Crystal  Symmetry  System  Functional  Remark  Result
Cr$_{6}$O$_{11}$  No. 2  -  hybrid DFT (HSE06)  -  computed E$_{g}$ 1.2 eV
ScHfRuRh  No. 216  (331) face  DFT (r2SCAN)  -  surface energy per unit area 2.3 J m⁻²
La3HgO  Pm-3m  -  Meep, on r2SCAN  -  photomask dense-line image contrast 94.7 %; mask-induced best-focus difference between two pitches 13.7 nm
chalcopyrite ZnGeSb2  I-42d  gap: own, wavelength: 365, period: 100, width: 30, height: 150  r2SCAN, with independent particles  -  film RI at 365 nm 3.55; film extinction coefficient at 365 nm 2.43
BaHf(BO$_{3}$)$_{2}$  No. 167  -  DFT (r2SCAN)  -  enthalpy of formation -3.2 eV per atom
Li2CdTiO4  I-42m  (112) surface  DFT (r2SCAN)  -  surface energy per unit area 1.1 J m⁻²
Rb2PdF6  Fm-3m  -  r2SCAN+rVV10  -  D$_{calc}$ 4.37 g/cm^3; decomposition energy ΔE$_{d}$ (compound minus competing phases) 9 meV per atom; cohesive energy 3.64 eV per atom
PrCuCd  No. 189  -  DFT (r2SCAN)  4f moments left out  net magnetic moment μ 0.0 μB per atom
Fe4Ti2O9  P1  -  r2SCAN+U  -  bulk elastic modulus 192 GPa
SrTiN$_{2}$  No. 129  -  BSE on r2SCAN  -  N K-edge linear dichroism 1.44 Mb; BSE core-exciton binding energy of the first N K-edge peak -1.1 eV
Al$_{2}$WO$_{6}$  No. 136  temperature: 300, grain: 20, mass of: W, mass: 96.0  Boltzmann equation in the hybrid HSE06, with W's mass set to 96  -  average lattice thermal conductivity at 300 K from the Boltzmann transport equation (HSE06, mass of one element changed) 14.52 W/m-K; phonon thermal conductivity κ$_{ph}$ in the best heat-conducting direction at 300 K from HSE06 Boltzmann transport, with the mass of one atomic species altered 15.25 W/m-K; smallest principal value of the HSE06 BTE lattice thermal conductivity tensor at 300 K with the mass of one element artificially altered 13.08 W/m-K; ratio of maximum to minimum directional lattice thermal conductivity at 300 K from the Boltzmann transport equation with HSE06 and a modified atomic mass for one element 1.17; mean lattice thermal conductivity κ$_{l}$ at 300 K from HSE06 Boltzmann transport, with all elements monoisotopic and one assigned a different mass 14.60 W/m-K; average fractional linewidth Γ/ω at T = 300 K from the HSE06 phonon BTE with a fictitious mass for one atomic species 1.60 %
Y$_{6}$IrO$_{12}$  No. 148  -  Boltzmann equation in r2SCAN  without scattering by spins  κ$_{L}$ anisotropy (max/min) at 300 K from the r²SCAN phonon BTE 1.26; minimum principal component of κ$_{ph}$(300 K) from the BTE at the r²SCAN level 5.03 W/m-K; directionally averaged lattice thermal conductivity κ$_{L}$ at 300 K from the r2SCAN phonon BTE 5.47 W/m-K; direction-averaged κ$_{L}$ (r2SCAN, 300 K, 20 nm grains) 2.3 W/m-K
Ca2V3O8  C2/m  -  DFT (r2SCAN)  -  atomic volume 12 A^3/atom
KCa2LaF8  P4/mmm  (221) surface  DFT (r2SCAN)  -  surface energy per unit area 0.5 J m⁻²
WAs$_{2}$  No. 12  (10$\bar{1}$) face  DFT (r2SCAN)  -  surface energy per unit area 0.9 J m⁻²
Mn13Ge2  C2/m  -  DFT (r2SCAN)  -  D$_{calc}$ 6.47 g/cm^3; decomposition energy ΔE$_{d}$ (compound minus competing phases) 44 meV per atom; cohesive energy 3.36 eV per atom; D(E$_{F}$) 0.61 per eV per atom